First-principles data

## YCu2Ge2 in I4/mmm, (112) surface
DFT-r2SCAN results
work function: 4.35 eV

## zircon-type holmium chromate(V), (100)-oriented surface
DFT-r2SCAN results
work function: 5.24 eV

## monoclinic La3Mg7Sn4(112) surface in C2/m
DFT-r2SCAN results
work function: 3.63 eV

## milotaite (PdSbSe), (100)-oriented surface
DFT-PBEsol results
work function: 4.74 eV

## rhombohedral Sc3MgAu4(01-15) surface in R-3m
r²SCAN+rVV10 results
work function: 3.53 eV

## orthorhombic SmZn2(011) surface in Imma
DFT-r2SCAN results
work function: 3.13 eV

## orthorhombic Er3TlS(101) surface in Pnma
DFT-r2SCAN results
work function: 3.56 eV

## monoclinic Sc5O(10-1) surface in C2/c
DFT-r2SCAN results
work function: 2.90 eV

## trigonal GeSiTe3(10-13) surface in P-31m
r²SCAN+D4 results
work function: 4.91 eV

## MnGaGe in P4/nmm, (100) surface
DFT-r2SCAN results
work function: 4.21 eV

## trigonal Ba2PdSn6(10-10) surface in P-3m1
DFT-r2SCAN results
work function: 2.94 eV

## Ti2NbSn in Fm-3m, (331) surface
DFT-r2SCAN results
work function: 4.07 eV

## hexagonal MgVB4(0001) surface in P6/mmm
DFT-r2SCAN results
work function: 3.49 eV

## trigonal TiTa6Nb2(11-20) surface in P-3m1
DFT-r2SCAN results
work function: 4.75 eV

## tetragonal Ti5N4(310) surface in I4/m
DFT-r2SCAN results
work function: 2.98 eV

## orthorhombic TiVB3(010) surface in Cmcm
DFT-r2SCAN results
work function: 3.84 eV

## hexagonal Sc2Ni3Be(10-12) surface in P63/mmc, without spin polarization
DFT-r2SCAN results
work function: 3.24 eV

## orthorhombic ZrIr(111) surface in Cmcm
DFT-r2SCAN results
work function: 3.86 eV

## eta carbide (Fe2C), (120)-oriented surface
DFT-r2SCAN results
work function: 4.78 eV

## Sc5Ga2Sb in Cmcm, (112) surface
r²SCAN+rVV10 results
work function: 3.78 eV

## orthorhombic Nb5Ga(100) surface in Cmmm
DFT-r2SCAN results
work function: 4.61 eV

## hexagonal elemental terbium(10-15) surface in P63/mmc
r²SCAN+rVV10 results
work function: 2.88 eV
experimental value: Tb (hcp, P63/mmc): work function 3.09 eV (photoelectric)

## hexagonal Ba3CrS5(10-10) surface in P63/mcm
DFT-r2SCAN results
work function: 1.93 eV

## tetragonal Ag5Zn4Al(111) surface in P4/mmm
DFT-r2SCAN results
work function: 4.48 eV

## hexagonal TmTaB4(10-12) surface in P6/mmm
DFT-r2SCAN results
work function: 3.86 eV

## orthorhombic Pr3Cu4Si4(110) surface in Immm
DFT-r2SCAN results
work function: 3.35 eV

## orthorhombic Sr4Nb3O10(001) surface in Pbca
DFT-r2SCAN results
work function: 2.16 eV

## Ta4GeB in P4/mcc, (101) surface
DFT-r2SCAN results
work function: 3.73 eV

## tetragonal CePd5Ag2(114) surface in I4/mmm
r²SCAN+rVV10 results
work function: 4.21 eV

## BiInTe2 in R-3m, (10-14) surface
r²SCAN+rVV10 results
work function: 4.04 eV

## rhombohedral Gd3Pd4(14-50) surface in R-3
DFT-r2SCAN results
work function: 3.42 eV

## hexagonal Sc5Pb3(0001) surface in P63/mcm
DFT-r2SCAN results
work function: 3.13 eV